Fe2MoO6 (R3m) was studied in r²SCAN+U, where its gain of a spin spiral over the lowest collinear order equals 12.7 meV per magnetic atom, its twist of the spin spiral equals 365 ° per nm, its period of the spin spiral equals 10 Å and its angle from collinear of the spiral's nearest spins that turn equals 61 °. As measured, GeO2 (P3121) has a bulk modulus of 39.1 GPa (α-quartz). Within DFT-r2SCAN, hexagonal GeO2 is found to have a bulk modulus of 41 GPa. The (011) surface of Rb3AsTeS3 (Pnma) was studied in DFT-r2SCAN, where its ionization energy equals 5.06 eV. Li3Y2InF12 (C2/c) was studied in DFT-r2SCAN, where its volume equals 11.6 Å³ per atom. ScHfCr3As5 (R3m) was studied in DFT-r2SCAN, where its bulk modulus equals 104 GPa. CuGa2PN4 (I-42m) was studied in the RPA on formation and cohesion (on r²SCAN's orbitals), where its formation energy by the RPA equals -0.45 eV per atom and its cohesive energy by the RPA equals 4.34 eV per atom. C5HB2N2 (R-3m) was studied in r²SCAN+rVV10, where its shear modulus equals 110 GPa and its Young's modulus equals 265 GPa. Within DFT-r2SCAN, Mn3MoO6 (R3) is found to have an energy above competing phases of 59 meV/atom.